First-principles data

Calculations on orthorhombic Au2 C1 Na4 Se1 (space group Amm2) with PW91 (remark: doubtful) yield an electronic density of states near the Fermi level (within about 0.4 eV) of 0.059 states/eV per atom. Calculations on a V_C⁰ center (next to 1 Si) in triclinic C2 Ge3 Si3 Sn2 (space group P1) (30-atom cell) with r2SCAN yield an electronic density of states near the Fermi level (within about 0.4 eV) of 0.174 states/eV per atom. Calculations on a Co_Ni⁰ center in orthorhombic Co1 Ni1 Si4 (space group Pmmn) (24-atom cell) with rSCAN yield an electronic density of states near the Fermi level (within about 0.4 eV) of 0.212 states/eV per atom. Calculations on a C_As center (4-fold site) in rhombohedral As3 Cd4 Rb1 (space group R-3m) (8.33% C) with revPBE+D3(BJ) yield an electronic density of states near the Fermi level (within about 0.4 eV) of 0.136 states/eV per atom. With PBEsol, we obtain for orthorhombic Si4 Ti3 V1 (space group Pmmm) an electronic density of states near the Fermi level (within about 0.4 eV) of 0.646 states/eV per atom. Calculations on Si substituting for Be (6-fold site) in Be5Au (space group F-43m) (5% Si) with WC yield an electronic density of states near the Fermi level (within about 0.4 eV) of 0.166 states/eV per atom. Calculations on tetragonal HfH₂ with LDA yield an electronic density of states near the Fermi level (within about 0.4 eV) of 0.209 states/eV per atom. With PBEsol, we obtain for rhombohedral Au7 Cs4 Sn2 (space group R-3m) an electronic density of states near the Fermi level (within about 0.4 eV) of 0.252 states/eV per atom.